compound  system  functional  Zn-Se distance (bond to the leaving group) [Å]
reaction intermediate for cleavage of the Zn–Se bond in Zn(OH)(H2O)2-SeH (ZnSe cluster model) by H3PO4 in aqueous solution  3 further explicit waters, etchant at 1 mol/L, a path on which the metal first binds the new group; at this point: with the bond whole and a new group other than water on the metal  B3LYP-D4/C-PCM  2.401